DFT results

ZrC (space group Fm-3m), F trapped at a vacancy of Zr
functional: r2SCAN+rVV10 on rescaled r2SCAN geometries
remark: not checked against measurements; the lone vacancy reconstructs, with host C displaced off the lattice sites
log10 of the vacancy concentration per host atom required to trap 50% of the F at 100 °C: -62.3
log10 of the vacancy concentration per host atom required to trap 50% of the F at 400 °C: -34.2
log10 of the vacancy concentration per host atom required to trap 50% of the F at 800 °C: -21.2

ZrB2 (space group #191), fluorine trapped by the boron vacancy
functional: RPBE on rescaled r2SCAN geometries
remark: not checked against measurements
log10 of the vacancy concentration per host atom required to trap 50% of the F at 100 °C: -45.0
log10 of the vacancy concentration per host atom required to trap 50% of the F at 400 °C: -25.2
log10 of the vacancy concentration per host atom required to trap 50% of the F at 800 °C: -16.0

TiB2 (space group #191), fluorine trapped by the titanium vacancy
functional: PBEsol on rescaled r2SCAN geometries
remark: not checked against measurements
log10 of the vacancy concentration per host atom required to trap 50% of the F at 100 °C: -44.5
log10 of the vacancy concentration per host atom required to trap 50% of the F at 400 °C: -25.2
log10 of the vacancy concentration per host atom required to trap 50% of the F at 800 °C: -16.3